First-principles data

[HSE12] hexagonal GaNiLa (P63/mmc), V_Ni^0, simulation box of 24 atoms: density of electronic states g(E) within roughly 0.4 eV on either side of the Fermi level = 0.772 states/eV per atom
[HSE12s] MgTi (P4/nmm): density of electronic states g(E) within roughly 0.4 eV on either side of the Fermi level = 0.484 states/eV per atom
[DFT (PBEsol)] rhombohedral Ti2GeN (R-3m), V_N^0, simulation box of 28 atoms: density of electronic states g(E) within roughly 0.4 eV on either side of the Fermi level = 0.667 states/eV per atom
[TM] rock salt hafnium carbide: density of electronic states g(E) within roughly 0.4 eV on either side of the Fermi level = 0.139 states/eV per atom
[DFT (PBEsol)] orthorhombic CuYbSb (Cmc21) (remark: doubtful): density of electronic states g(E) within roughly 0.4 eV on either side of the Fermi level = 3.792 states/eV per atom
[r2SCAN+rVV10] hexagonal Ni6PdFe (P-6m2), Pt_Ni (site 1 of 2), site fraction 1/18: density of electronic states g(E) within roughly 0.4 eV on either side of the Fermi level = 1.010 states/eV per atom, spin polarization ratio near the Fermi energy = -70.18 %, total spin magnetic moment of the cell = 23.29 Bohr magnetons, largest local spin magnetic moment μ_spin = 3.269 Bohr magnetons
[DFT-LDA] cubic Sn3SrBa4O12 (Im-3m): density of electronic states g(E) within roughly 0.4 eV on either side of the Fermi level = 0.760 states/eV per atom
[DFT (PBEsol)] Ni6Cu2SnPb11 (Pm): density of electronic states g(E) within roughly 0.4 eV on either side of the Fermi level = 0.512 states/eV per atom
[DFT (PBEsol)] Mg2Sc3Hf (P4/mmm), neutral Sc interstitial, 24-atom cell: density of electronic states g(E) within roughly 0.4 eV on either side of the Fermi level = 1.118 states/eV per atom
[rSCAN] rhombohedral TaTiCN (R3m), B_i^0, simulation box of 28 atoms: density of electronic states g(E) within roughly 0.4 eV on either side of the Fermi level = 0.317 states/eV per atom
[optB88-vdW] Rh3PtAl4 (P4/mmm), neutral Pt vacancy, 32-atom cell: density of electronic states g(E) within roughly 0.4 eV on either side of the Fermi level = 0.310 states/eV per atom
[HSE06 hybrid DFT] CuTiGe (P63mc), neutral Cu vacancy, 36-atom cell: density of electronic states g(E) within roughly 0.4 eV on either side of the Fermi level = 0.299 states/eV per atom
[HISS] tetragonal ditantalum silicide (I4/mcm), Pt_Ta, site fraction 1/16: density of electronic states g(E) within roughly 0.4 eV on either side of the Fermi level = 0.383 states/eV per atom
[mBEEF] D88 pentatitanium trisilicide, Lu_Ti (8-fold site), site fraction 1/20: density of electronic states g(E) within roughly 0.4 eV on either side of the Fermi level = 0.659 states/eV per atom
[DFT (PBEsol)] tetragonal W3V3N4 (P4mm): density of electronic states g(E) within roughly 0.4 eV on either side of the Fermi level = 0.494 states/eV per atom
[r2SCAN+SOC] rhombohedral Hf4BaS8 (R-3m), Ar_i^0, simulation box of 26 atoms: density of electronic states g(E) within roughly 0.4 eV on either side of the Fermi level = 0.324 states/eV per atom
[WC] tetragonal Sn4S5 (I4/m), H_i^0, simulation box of 36 atoms: density of electronic states g(E) within roughly 0.4 eV on either side of the Fermi level = 0.375 states/eV per atom
[r2SCAN+SOC] CsCl-type RuV, Y_V, site fraction 1/16 (remark: doubtful): density of electronic states g(E) within roughly 0.4 eV on either side of the Fermi level = 1.356 states/eV per atom
[r2SCAN meta-GGA] orthorhombic VZr4C2N3 (Imm2), v_N^0 (site 1 of 3), simulation box of 30 atoms: density of electronic states g(E) within roughly 0.4 eV on either side of the Fermi level = 0.374 states/eV per atom
[r2SCAN meta-GGA] tetragonal Cu2ScO4 (I41/a): density of electronic states g(E) within roughly 0.4 eV on either side of the Fermi level = 0.254 states/eV per atom, spin polarization ratio near the Fermi energy = 89.49 %, largest local spin magnetic moment μ_spin = 0.340 Bohr magnetons
[OFR2] Nb2W2S7Te (P3m1), Sb substituting for Nb (3-fold site), 25% Sb: density of electronic states g(E) within roughly 0.4 eV on either side of the Fermi level = 0.381 states/eV per atom
[DFT (PBEsol)] tetragonal Rh3MnMg2 (P4/mmm), Cd_Mg, site fraction 1/8: density of electronic states g(E) within roughly 0.4 eV on either side of the Fermi level = 0.759 states/eV per atom, total spin magnetic moment of the cell = 0.041 Bohr magnetons, largest local spin magnetic moment μ_spin = 3.342 Bohr magnetons
[SG4] tetragonal Ag3PdLa4 (P4/mmm): density of electronic states g(E) within roughly 0.4 eV on either side of the Fermi level = 1.035 states/eV per atom
[MS0] Zr3N (R-3c), neutral N vacancy, 32-atom cell: density of electronic states g(E) within roughly 0.4 eV on either side of the Fermi level = 0.764 states/eV per atom